Calculated properties

monoclinic Cs2PbS4Th (P2/m, No. 10); r2SCAN+SOC; calculated band gap 2.1 eV